{"compound": "W(100) without adsorbates", "system": "one impact of a neutral 25 eV He atom, 0° off-normal, 0 K slab, initial line of flight 1.08 Å from W in the top layer and 1.44 Å from W at z = 1.5 Å, depth z positive into the slab from the outermost host atom", "method": "r²SCAN molecular dynamics", "remark": "one trajectory, not a mean", "kinetic energy of the slab (at 39.8 fs) [eV]": 3.35, "kinetic energy of the slab (at 81.1 fs) [eV]": 1.14}